DFT results

IrGe4 in P3121, Ru substituting for Ir, 1 in 6 by optB88-vdW (remark: doubtful: it includes the strain energy of another functional's geometry) → ΔE$_{sub}$ 0.40 eV
V$_6$AlSn in No. 200, substitutional Ge on the Al site (Ge$_{\mathrm{Al}}$), substituted fraction x = 1/4 by PBEsol → ΔE$_{sub}$ -0.96 eV
In$_2$Se$_5$ in No. 1, substitutional S on the Se site (S$_{\mathrm{Se}}$) (site 4 of 5), substituted fraction x = 1/20 by r2SCAN+D3(BJ) → ΔE$_{sub}$ -0.08 eV
SrInB$_2$O$_6$ in No. 148, substitutional Ge on the B site (Ge$_{\mathrm{B}}$), substituted fraction x = 1/8 by r2SCAN → ΔE$_{sub}$ 1.17 eV
HgGa$_4$Sb$_4$Se in No. 8, substitutional S on the Sb site (S$_{\mathrm{Sb}}$) (site 4 of 4), substituted fraction x = 1/12 by PET-MAD-S 1.6 (machine-learned potential) → ΔE$_{sub}$ 0.02 eV
Co$_3$CuN in No. 221, substitutional B on the N site (B$_{\mathrm{N}}$), substituted fraction x = 1/8 by r2SCAN+rVV10 → ΔE$_{sub}$ 1.20 eV
Ba$_2$WO$_3$F$_4$ in No. 9, substitutional H on the O site (H$_{\mathrm{O}}$) (site 2 of 3), substituted fraction x = 1/12 by PBEsol → ΔE$_{sub}$ 4.19 eV
ilmenite-type LiNbO$_3$, substitutional In on the Nb site (In$_{\mathrm{Nb}}$), substituted fraction x = 1/8 by AM05 (remark: doubtful: it includes the strain energy of another functional's geometry) → ΔE$_{sub}$ 9.45 eV
La3Pt4 in R-3, Lu substituting for La, 1 in 12 by r2SCAN-L (remark: doubtful: it includes the strain energy of another functional's geometry) → ΔE$_{sub}$ 0.10 eV
rhombohedral Bi2Te3 in R-3m, Ru substituting for Bi, 1 in 14 by PET-OMAD-S (machine-learned potential) (remark: doubtful: it includes the strain energy of another functional's geometry) → ΔE$_{sub}$ 1.18 eV
MnHfAs$_2$ in No. 164, substitutional Si on the As site (Si$_{\mathrm{As}}$) (next to 3 Hf and 3 Mn), substituted fraction x = 1/16 by optPBE-vdW (remark: doubtful: it includes the strain energy of another functional's geometry) → ΔE$_{sub}$ 0.84 eV
α-Zn$_3$V$_2$O$_8$, substitutional Te on the vanadium site (Te$_{\mathrm{V}}$), substituted fraction x = 1/4 by HSE06 (remark: doubtful) → ΔE$_{sub}$ 6.86 eV
alpha-TiCu$_4$, substitutional Mg on the Ti site (Mg$_{\mathrm{Ti}}$), substituted fraction x = 1/6 by PET-MAD-S 1.6 (machine-learned potential) → ΔE$_{sub}$ 0.36 eV
VCo$_7$ in No. 187, substitutional Pt on the Co site (Pt$_{\mathrm{Co}}$) (site 2 of 3), substituted fraction x = 1/21 by r2SCAN+rVV10 (remark: doubtful) → ΔE$_{sub}$ -0.56 eV
CaPdRuGe$_2$ in No. 119, substitutional Cu on the Pd site (Cu$_{\mathrm{Pd}}$), substituted fraction x = 1/5 by PET-OMAD-S (machine-learned potential) → ΔE$_{sub}$ 1.09 eV
Y$_8$P$_3$Te$_4$Se in No. 166, substitutional Lu on the Y site (Lu$_{\mathrm{Y}}$) (next to 3 P and 3 Te), substituted fraction x = 1/16 by LDA (remark: doubtful: it includes the strain energy of another functional's geometry) → ΔE$_{sub}$ 0.35 eV
zinc-blende InP, substitutional Hf on the In site (Hf$_{\mathrm{In}}$), substituted fraction x = 1/16 by PBEsol → ΔE$_{sub}$ 0.26 eV
Y5NiSe4 in I4/m, C substituting for Se, 1 in 12 by PET-OMat-S (machine-learned potential) → ΔE$_{sub}$ 3.02 eV
TlCuHfSe$_3$ in No. 63, substitutional Mg on the Cu site (Mg$_{\mathrm{Cu}}$), substituted fraction x = 1/6 by PBEsol → ΔE$_{sub}$ -0.58 eV
PtNiCu$_2$Al$_6$ in No. 156, substitutional Si on the Al site (Si$_{\mathrm{Al}}$) (site 6 of 6), substituted fraction x = 1/24 by r2SCAN → ΔE$_{sub}$ 0.94 eV
beta-InSe, substitutional Be on the Se site (Be$_{\mathrm{Se}}$), substituted fraction x = 1/16 by rVV10 (remark: doubtful) → ΔE$_{sub}$ 3.65 eV
MnCo3PtNi3 in Pmm2, Pd substituting for Pt, 1 in 4 by PET-OMat-S (machine-learned potential) → ΔE$_{sub}$ 0.43 eV
CsTlI4 in P21/c, #14, Cl replacing I (Cl(I)) (3-fold site), 1 in 16 by r2SCAN+D3(BJ)-ATM → ΔE$_{sub}$ -0.44 eV
Rb$_3$KNa$_2$Bi$_2$ in No. 156, substitutional Se on the Bi site (Se$_{\mathrm{Bi}}$) (site 1 of 2), substituted fraction x = 1/8 by r2SCAN → ΔE$_{sub}$ -0.93 eV